Relaxed structures from a DFT study of Sb on Sn's site next to a vacancy of Sn in SnO2 (P42/mnm)

They can include metastable forms and reference structures, such as a clean host or a free molecule. Learned potentials proposed many of the starting structures, and made any amorphous part.

A periodic cell (O80SbSn38, charge -2, net moment 1 μB), relaxed in HSE06:
119
Lattice="9.5091 -4.7546 -6.3757 -4.7546 -9.5091 6.3757 -9.5091 4.7546 -6.3757" pbc="T T T"
O 0.894 -0.906 -11.216
O 1.427 -3.266 -9.56
O -1.461 -1.457 -9.571
Sn -0.001 -0.006 -9.582
O -3.292 1.449 -9.583
O -3.835 -5.665 -7.957
O -0.914 -3.823 -7.961
O 3.798 -3.831 -7.969
Sn -2.382 -2.384 -7.958
Sn 2.35 -2.352 -7.955
O -3.839 -0.923 -7.963
O 0.894 -0.896 -7.962
O -5.69 0.929 -7.988
O -3.318 -8.097 -6.36
O -1.478 -6.25 -6.408
O 3.299 -6.208 -6.372
Sn -0.025 -4.779 -6.375
Sn 4.757 -4.755 -6.386
Sn -4.749 -4.74 -6.373
O -3.292 -3.291 -6.351
O 1.439 -3.294 -6.354
O 6.148 -3.258 -6.357
O -1.463 -1.456 -6.399
O -6.217 -1.442 -6.38
Sn -4.773 0.032 -6.376
O -3.354 1.502 -6.41
O -8.011 1.381 -6.349
O 0.83 -1.154 -4.966
O -5.653 -8.612 -4.841
O -0.91 -8.598 -4.78
O 3.851 -8.563 -4.783
Sn -7.129 -7.129 -4.8
Sn -2.372 -7.143 -4.791
Sn 2.38 -7.136 -4.781
Sn 7.132 -7.14 -4.791
O -3.846 -5.71 -4.795
O 0.917 -5.692 -4.782
O 5.68 -5.683 -4.784
O -0.94 -3.877 -4.795
O 3.841 -3.871 -4.775
O -5.682 -3.829 -4.782
Sn -7.122 -2.372 -4.78
Sn 2.435 -2.428 -4.758
O -8.575 -0.923 -4.774
O -3.866 -0.908 -4.801
O -5.691 0.926 -4.76
Sn -7.138 2.377 -4.787
Sn -2.351 -2.331 -4.746
O -1.484 -10.947 -3.187
Sn 0.02 -9.532 -3.188
Sn 4.757 -9.527 -3.19
O -3.291 -8.068 -3.198
O 1.465 -8.062 -3.189
O 6.215 -8.056 -3.187
O -6.207 -6.214 -3.209
O -1.456 -6.222 -3.189
O 3.3 -6.208 -3.19
Sn -4.75 -4.766 -3.194
Sn 4.769 -4.766 -3.178
Sn -9.538 -4.731 -3.193
Sn -0.009 -4.743 -3.187
O -8.056 -3.288 -3.187
O -3.337 -3.347 -3.193
O 1.483 -3.334 -3.18
O -1.497 -1.509 -3.192
O -10.928 -1.415 -3.185
O -6.207 -1.446 -3.185
Sn -9.51 0.006 -3.185
Sn -4.735 0.013 -3.185
O -3.324 1.49 -3.176
O -5.699 -8.559 -1.66
Sn 2.418 -11.917 -1.59
O 0.933 -10.443 -1.593
O -0.905 -8.599 -1.599
O 3.853 -8.561 -1.599
Sn -7.145 -7.109 -1.605
Sn -2.369 -7.147 -1.586
Sn 2.383 -7.132 -1.596
O -8.592 -5.666 -1.624
O -3.841 -5.703 -1.591
O 0.913 -5.703 -1.603
O -0.914 -3.862 -1.574
O -10.41 -3.839 -1.569
O -5.682 -3.829 -1.603
Sn -11.934 -2.434 -1.649
Sn -7.127 -2.373 -1.596
Sn 2.337 -2.354 -1.573
Sn -2.338 -2.346 -1.647
O -8.565 -0.901 -1.582
O -3.853 -0.917 -1.584
O 0.954 -0.975 -1.393
Sb -0.005 -0.005 -0.095
O -1.432 -10.988 0.011
O 3.254 -10.892 0.017
Sn 0.024 -9.525 -0.002
Sn -4.847 -9.414 0.01
O -3.272 -8.083 -0.012
O 1.469 -8.055 -0.001
O -10.905 -6.256 0.025
O -1.459 -6.226 0.016
O -6.249 -6.14 -0.036
Sn -9.488 -4.776 0.004
Sn 0.002 -4.781 0.005
Sn -4.75 -4.737 -0.013
O -8.046 -3.3 -0.001
O -3.279 -3.273 -0.033
O -1.438 -1.428 0.015
O -5.713 -8.519 1.475
O 0.915 -10.435 1.614
O -0.891 -8.584 1.566
Sn -7.087 -7.162 1.589
Sn -2.406 -7.154 1.624
O -8.561 -5.681 1.598
O -3.826 -5.639 1.572
O -0.908 -3.818 1.584
O -1.474 -10.96 3.188
O -3.224 -8.051 3.159
O -6.231 -6.174 3.198
O -5.707 -8.54 4.984

A periodic cell (O80SbSn38, charge -3), relaxed in HSE06:
119
Lattice="9.5091 -4.7546 -6.3757 -4.7546 -9.5091 6.3757 -9.5091 4.7546 -6.3757" pbc="T T T"
O 0.895 -0.899 -11.199
O 1.434 -3.281 -9.575
O -1.468 -1.45 -9.568
O -3.283 1.447 -9.576
Sn 0 0 -9.546
O -0.922 -3.825 -7.966
O 3.809 -3.837 -7.996
Sn -2.39 -2.373 -7.955
Sn 2.356 -2.368 -7.965
O -3.855 -0.916 -7.979
O 0.915 -0.921 -7.977
O -5.708 0.921 -7.976
O -3.827 -5.649 -7.949
O -3.315 -8.087 -6.351
O -1.47 -6.243 -6.402
O 3.288 -6.204 -6.375
Sn -0.006 -4.773 -6.384
Sn -4.749 -4.736 -6.37
Sn 4.722 -4.721 -6.376
O 1.5 -3.387 -6.408
O 6.148 -3.252 -6.352
O -6.218 -1.451 -6.378
O -1.48 -1.464 -6.399
Sn -4.772 0.027 -6.38
O -8.017 1.386 -6.354
O -3.375 1.514 -6.41
O -3.303 -3.287 -6.349
Sn 0 0 -6.26
O 0.983 -0.996 -4.923
O -5.649 -8.61 -4.823
O -0.904 -8.598 -4.784
O 3.852 -8.558 -4.778
Sn -7.125 -7.13 -4.793
Sn -2.365 -7.141 -4.786
Sn 2.377 -7.132 -4.782
Sn 7.12 -7.123 -4.786
O -3.839 -5.704 -4.792
O 0.903 -5.706 -4.778
O 5.658 -5.666 -4.784
O -0.932 -3.876 -4.801
O -5.689 -3.835 -4.778
O 3.8 -3.829 -4.774
Sn -7.132 -2.377 -4.78
Sn 2.332 -2.345 -4.788
O -8.574 -0.92 -4.778
O -3.866 -0.913 -4.802
O -5.691 0.917 -4.763
Sn -7.138 2.375 -4.794
Sn -2.336 -2.328 -4.747
O -1.471 -10.956 -3.2
Sn 0.02 -9.534 -3.189
Sn 4.76 -9.529 -3.187
O -3.286 -8.059 -3.192
O 1.465 -8.062 -3.19
O 6.209 -8.049 -3.186
O -6.188 -6.228 -3.2
O -1.454 -6.214 -3.186
O 3.29 -6.202 -3.19
Sn -9.537 -4.758 -3.187
Sn -4.748 -4.763 -3.191
Sn -0.006 -4.734 -3.187
Sn 4.735 -4.73 -3.189
O -8.057 -3.3 -3.189
O -3.339 -3.34 -3.195
O 1.472 -3.335 -3.173
O -6.207 -1.455 -3.189
O -1.507 -1.5 -3.183
O -10.925 -1.415 -3.195
Sn -9.516 0.009 -3.191
Sn -4.726 0.003 -3.187
O -3.323 1.489 -3.173
Sn 2.42 -11.918 -1.587
O 0.953 -10.431 -1.6
O -5.67 -8.588 -1.602
O -0.899 -8.593 -1.603
O 3.848 -8.561 -1.599
Sn -7.111 -7.141 -1.589
Sn -2.364 -7.137 -1.58
Sn 2.377 -7.132 -1.596
O -8.563 -5.672 -1.62
O -3.832 -5.685 -1.59
O 0.907 -5.703 -1.599
O -0.927 -3.86 -1.573
O -10.402 -3.843 -1.566
O -5.678 -3.823 -1.601
Sn -11.916 -2.418 -1.639
Sn -7.132 -2.377 -1.6
Sn -2.347 -2.336 -1.639
Sn 2.335 -2.346 -1.587
O -8.585 -0.931 -1.601
O -3.861 -0.912 -1.566
O 0.957 -0.968 -1.371
Sb 0 0 -0.075
O -1.379 -11.023 -0.034
O 3.263 -10.896 0.021
Sn 0.018 -9.537 -0.004
O 1.463 -8.058 -0.002
O -3.275 -8.045 -0.023
O -10.902 -6.257 0.023
O -1.451 -6.222 0.027
O -6.254 -6.122 -0.032
Sn -9.476 -4.788 -0.001
Sn -0.005 -4.774 0.006
Sn -4.749 -4.736 -0.008
O -8.043 -3.305 0
O -3.284 -3.266 -0.026
O -1.44 -1.422 0.024
O -5.737 -8.512 1.452
O 0.937 -10.426 1.612
O -0.889 -8.596 1.573
Sn -7.086 -7.164 1.588
Sn -2.419 -7.181 1.629
O -8.555 -5.681 1.602
O -3.822 -5.634 1.575
O -0.915 -3.806 1.584
O -1.431 -10.999 3.203
O -3.248 -8.009 3.193
O -6.226 -6.174 3.203
O -5.711 -8.541 5.004

A periodic cell (O80SbSn38, charge -2, net moment 1 μB), relaxed in DD-r2SCAN (24.3% exact exchange):
119
Lattice="9.4416 -4.7208 -6.343 -4.7208 -9.4416 6.343 -9.4416 4.7208 -6.343" pbc="T T T"
O 0.89 -0.904 -11.158
O 1.416 -3.249 -9.51
O -1.447 -1.448 -9.52
Sn 0.002 -0.01 -9.531
O -3.267 1.434 -9.533
O -3.805 -5.631 -7.915
O -0.908 -3.799 -7.92
O 3.771 -3.806 -7.927
Sn -2.363 -2.37 -7.916
Sn 2.334 -2.342 -7.913
O -3.807 -0.921 -7.92
O 0.891 -0.896 -7.918
O -5.649 0.92 -7.947
O -1.465 -6.207 -6.375
Sn 4.726 -4.725 -6.352
O -1.444 -1.449 -6.367
O -3.332 1.489 -6.377
O -3.296 -8.045 -6.323
O 3.278 -6.165 -6.339
Sn -4.712 -4.708 -6.339
Sn -0.024 -4.749 -6.342
O -3.267 -3.271 -6.317
O 1.43 -3.278 -6.32
O 6.104 -3.238 -6.323
O -6.17 -1.433 -6.347
Sn -4.738 0.029 -6.342
O -7.954 1.364 -6.316
O 0.83 -1.137 -4.927
O -5.612 -8.552 -4.816
O -0.904 -8.538 -4.755
O 3.826 -8.502 -4.757
Sn -7.075 -7.081 -4.775
Sn -2.352 -7.095 -4.766
Sn 2.364 -7.088 -4.756
Sn 7.083 -7.094 -4.765
O -3.814 -5.673 -4.769
O 0.912 -5.658 -4.756
O 5.644 -5.649 -4.759
O -5.639 -3.802 -4.755
O -0.932 -3.849 -4.77
Sn -7.07 -2.359 -4.754
O -3.834 -0.907 -4.776
Sn -7.088 2.356 -4.761
O 3.815 -3.847 -4.749
Sn 2.419 -2.417 -4.733
Sn -2.327 -2.313 -4.72
O -8.512 -0.923 -4.747
O -5.651 0.917 -4.735
O -1.472 -10.871 -3.169
Sn 0.019 -9.467 -3.171
Sn 4.726 -9.462 -3.172
O -3.267 -8.016 -3.18
O 1.455 -8.01 -3.171
O 6.171 -8.004 -3.169
O -6.158 -6.17 -3.192
O -1.443 -6.179 -3.171
O 3.28 -6.165 -3.173
Sn -9.471 -4.7 -3.176
Sn -4.712 -4.733 -3.176
Sn -0.009 -4.712 -3.17
Sn 4.738 -4.736 -3.161
O -8 -3.27 -3.17
O -3.308 -3.323 -3.175
O 1.472 -3.317 -3.164
O -1.476 -1.495 -3.174
O -10.853 -1.411 -3.167
O -6.16 -1.437 -3.168
Sn -9.442 0 -3.168
Sn -4.699 0.008 -3.168
O -3.304 1.476 -3.159
Sn 2.4 -11.831 -1.582
O 0.928 -10.373 -1.584
O -5.658 -8.499 -1.65
O -0.899 -8.538 -1.59
O 3.828 -8.5 -1.59
Sn -7.092 -7.06 -1.595
Sn -2.35 -7.098 -1.577
Sn 2.367 -7.085 -1.587
O -3.81 -5.666 -1.582
O 0.908 -5.668 -1.594
O -8.528 -5.629 -1.616
O -10.338 -3.813 -1.559
O -5.64 -3.802 -1.594
O -0.908 -3.835 -1.564
Sn -11.854 -2.425 -1.639
Sn -7.075 -2.359 -1.587
Sn -2.313 -2.327 -1.636
Sn 2.326 -2.344 -1.566
O -8.502 -0.902 -1.574
O -3.82 -0.915 -1.574
O 0.953 -0.975 -1.377
Sb -0.003 -0.008 -0.092
O -1.421 -10.912 0.013
O 3.234 -10.814 0.018
Sn 0.024 -9.461 -0.001
Sn -4.811 -9.35 0.012
O -3.25 -8.032 -0.014
O 1.459 -8.004 0
O -10.823 -6.215 0.026
O -1.447 -6.184 0.018
O -6.203 -6.094 -0.035
Sn 0.003 -4.751 0.006
Sn -9.42 -4.745 0.004
Sn -4.712 -4.704 -0.012
O -7.989 -3.283 0
O -3.255 -3.255 -0.033
O -1.422 -1.418 0.02
O -5.676 -8.456 1.463
O 0.912 -10.365 1.607
O -0.885 -8.523 1.558
Sn -7.04 -7.108 1.584
Sn -2.392 -7.111 1.617
O -8.499 -5.644 1.592
O -3.796 -5.605 1.565
O -0.902 -3.794 1.578
O -3.203 -8.008 3.144
O -1.459 -10.886 3.171
O -6.186 -6.127 3.183
O -5.669 -8.477 4.967

A periodic cell (O80SbSn38, charge -3), relaxed in DD-r2SCAN (24.3% exact exchange):
119
Lattice="9.4416 -4.7208 -6.343 -4.7208 -9.4416 6.343 -9.4416 4.7208 -6.343" pbc="T T T"
O 0.89 -0.895 -11.139
O 1.421 -3.261 -9.523
O -1.456 -1.439 -9.517
Sn 0 -0.001 -9.493
O -3.26 1.435 -9.523
O 3.78 -3.811 -7.952
O -3.798 -5.612 -7.903
O -0.918 -3.798 -7.923
Sn -2.372 -2.357 -7.912
Sn 2.34 -2.354 -7.92
O -3.825 -0.912 -7.934
O 0.911 -0.917 -7.934
O -5.667 0.915 -7.932
O -1.459 -6.198 -6.367
O 1.488 -3.368 -6.371
O -1.465 -1.451 -6.367
O -3.354 1.504 -6.374
O -3.294 -8.032 -6.312
O 3.267 -6.158 -6.339
Sn -4.714 -4.701 -6.333
Sn -0.008 -4.741 -6.348
Sn 4.69 -4.688 -6.341
O -3.279 -3.263 -6.311
O 6.102 -3.229 -6.316
O -6.172 -1.439 -6.342
Sn -4.737 0.026 -6.343
O -7.962 1.372 -6.319
Sn 0.001 -0.001 -6.226
O 0.98 -0.994 -4.901
O -5.61 -8.548 -4.797
O -0.9 -8.535 -4.757
O 3.825 -8.494 -4.751
Sn -7.073 -7.079 -4.766
Sn -2.347 -7.09 -4.758
Sn 2.361 -7.082 -4.754
Sn 7.069 -7.074 -4.758
O -3.809 -5.663 -4.763
O 0.897 -5.669 -4.75
O 5.621 -5.628 -4.757
O -0.928 -3.846 -4.774
Sn -7.081 -2.361 -4.752
Sn 2.32 -2.334 -4.758
O -3.834 -0.909 -4.775
Sn -7.089 2.357 -4.766
O -5.649 -3.805 -4.75
O 3.774 -3.802 -4.746
Sn -2.311 -2.305 -4.719
O -8.513 -0.917 -4.749
O -5.653 0.91 -4.735
O -1.46 -10.878 -3.18
Sn 0.018 -9.466 -3.169
Sn 4.729 -9.463 -3.167
O -3.264 -8.004 -3.174
O 1.453 -8.007 -3.17
O 6.163 -7.995 -3.166
O -6.141 -6.181 -3.18
O -1.442 -6.168 -3.166
O 3.269 -6.156 -3.17
Sn -9.47 -4.723 -3.168
Sn -4.711 -4.727 -3.172
Sn -0.007 -4.701 -3.167
Sn 4.704 -4.697 -3.169
O -8.002 -3.278 -3.169
O -3.31 -3.312 -3.175
O 1.462 -3.317 -3.154
O -1.487 -1.483 -3.162
O -10.851 -1.409 -3.175
O -6.16 -1.443 -3.169
Sn -9.45 0.005 -3.172
Sn -4.692 0.001 -3.168
O -3.304 1.479 -3.153
Sn 2.4 -11.83 -1.578
O 0.948 -10.357 -1.589
O -5.631 -8.525 -1.591
O -0.895 -8.531 -1.591
O 3.821 -8.498 -1.588
Sn -7.06 -7.089 -1.577
Sn -2.348 -7.086 -1.569
Sn 2.361 -7.082 -1.584
O 0.901 -5.666 -1.588
O -8.5 -5.632 -1.609
O -3.802 -5.645 -1.58
O -10.332 -3.814 -1.554
O -5.637 -3.793 -1.59
O -0.922 -3.831 -1.56
Sn -11.838 -2.407 -1.627
Sn -7.081 -2.361 -1.588
Sn -2.324 -2.315 -1.628
Sn 2.322 -2.334 -1.578
O -8.524 -0.928 -1.59
O -3.83 -0.907 -1.554
O 0.954 -0.966 -1.354
Sb 0 0 -0.071
O -1.366 -10.946 -0.031
O 3.242 -10.815 0.024
Sn 0.017 -9.469 0
O -3.255 -7.991 -0.023
O 1.452 -8.004 0.001
O -10.822 -6.213 0.027
O -1.441 -6.179 0.032
O -6.208 -6.074 -0.028
Sn -9.409 -4.755 0.002
Sn -4.712 -4.701 -0.005
Sn -0.006 -4.742 0.01
O -7.986 -3.284 0.004
O -3.261 -3.244 -0.024
O -1.426 -1.41 0.031
O -5.7 -8.448 1.442
O 0.933 -10.353 1.608
O -0.886 -8.533 1.568
Sn -7.04 -7.109 1.585
Sn -2.409 -7.138 1.624
O -8.494 -5.641 1.597
O -3.792 -5.597 1.569
O -0.911 -3.779 1.58
O -1.416 -10.921 3.19
O -3.233 -7.96 3.181
O -6.182 -6.126 3.189
O -5.674 -8.477 4.989

A periodic cell (O80SbSn38, charge -2, net moment 1 μB), relaxed in r2SCAN:
119
Lattice="9.5192 -4.7596 -6.4013 -4.7596 -9.5192 6.4013 -9.5192 4.7596 -6.4013" pbc="T T T"
O 0.897 -0.912 -11.26
O 1.429 -3.274 -9.597
O -1.462 -1.46 -9.609
Sn 0 -0.009 -9.619
O -3.293 1.447 -9.619
O -3.836 -5.677 -7.989
O -0.918 -3.83 -7.993
O 3.8 -3.837 -8.001
Sn -2.388 -2.389 -7.991
Sn 2.357 -2.357 -7.988
O -3.845 -0.927 -7.996
O 0.9 -0.904 -7.996
O -5.696 0.931 -8.016
O -3.319 -8.109 -6.384
O -1.478 -6.261 -6.435
O 3.304 -6.215 -6.396
Sn -0.029 -4.788 -6.399
Sn 4.76 -4.757 -6.408
Sn -4.75 -4.747 -6.397
O -3.294 -3.297 -6.374
O 1.439 -3.3 -6.38
O 6.156 -3.264 -6.381
O -1.467 -1.458 -6.429
O -6.221 -1.446 -6.404
Sn -4.776 0.028 -6.4
O -8.021 1.379 -6.374
O -3.352 1.498 -6.431
O 0.825 -1.161 -4.986
O -5.659 -8.621 -4.86
O -0.908 -8.609 -4.799
O 3.857 -8.574 -4.801
Sn -2.37 -7.154 -4.809
Sn -7.133 -7.139 -4.816
Sn 2.383 -7.145 -4.799
Sn 7.138 -7.149 -4.81
O -3.846 -5.719 -4.812
O 0.918 -5.701 -4.801
O 5.685 -5.69 -4.802
O -0.943 -3.883 -4.813
O 3.838 -3.868 -4.793
O -5.687 -3.836 -4.799
Sn -7.128 -2.378 -4.797
Sn 2.427 -2.415 -4.773
Sn -2.344 -2.33 -4.763
O -8.583 -0.928 -4.79
O -3.866 -0.914 -4.818
O -5.696 0.924 -4.778
Sn -7.145 2.375 -4.804
O -1.481 -10.961 -3.201
Sn 0.024 -9.546 -3.201
Sn 4.764 -9.54 -3.202
O -3.293 -8.081 -3.21
O 1.469 -8.074 -3.2
O 6.22 -8.069 -3.2
O -6.207 -6.224 -3.219
O -1.454 -6.23 -3.2
O 3.304 -6.214 -3.202
Sn -4.75 -4.773 -3.205
Sn 4.769 -4.767 -3.191
Sn -9.543 -4.741 -3.203
Sn -0.007 -4.749 -3.198
O -8.064 -3.295 -3.197
O -3.335 -3.348 -3.205
O 1.486 -3.341 -3.19
O -1.486 -1.498 -3.202
O -10.941 -1.427 -3.196
O -6.211 -1.45 -3.196
Sn -9.521 0.002 -3.197
Sn -4.738 0.009 -3.196
O -3.328 1.488 -3.187
O -5.698 -8.574 -1.658
Sn -11.949 -2.446 -1.656
Sn -2.337 -2.347 -1.653
Sn 2.423 -11.932 -1.594
O 0.94 -10.458 -1.599
O -0.904 -8.61 -1.605
O 3.859 -8.572 -1.604
Sn -2.369 -7.157 -1.592
Sn -7.145 -7.124 -1.608
Sn 2.387 -7.143 -1.601
O -8.593 -5.676 -1.628
O -3.84 -5.712 -1.596
O 0.915 -5.713 -1.607
O -0.916 -3.866 -1.579
O -10.422 -3.848 -1.574
O -5.687 -3.836 -1.607
Sn -7.133 -2.378 -1.601
Sn 2.341 -2.359 -1.577
O -8.571 -0.904 -1.587
O -3.855 -0.919 -1.586
O 0.953 -0.973 -1.415
Sb -0.003 -0.008 -0.098
O -1.43 -11.001 0.009
O 3.262 -10.906 0.018
Sn 0.026 -9.538 -0.001
Sn -4.837 -9.442 0.018
O -3.274 -8.096 -0.012
O 1.471 -8.068 0.001
O -10.914 -6.265 0.027
O -6.247 -6.153 -0.03
O -1.458 -6.236 0.019
Sn -9.494 -4.786 0.005
Sn 0.002 -4.789 0.006
Sn -4.75 -4.744 -0.012
O -8.055 -3.307 0
O -3.282 -3.279 -0.033
O -1.439 -1.431 0.016
O -5.716 -8.551 1.495
O 0.921 -10.449 1.622
O -0.892 -8.596 1.575
Sn -7.089 -7.176 1.6
Sn -2.409 -7.171 1.63
O -8.563 -5.693 1.606
O -3.826 -5.651 1.58
O -0.911 -3.825 1.592
O -1.468 -10.973 3.207
O -3.246 -8.072 3.171
O -6.234 -6.184 3.212
O -5.706 -8.555 4.986
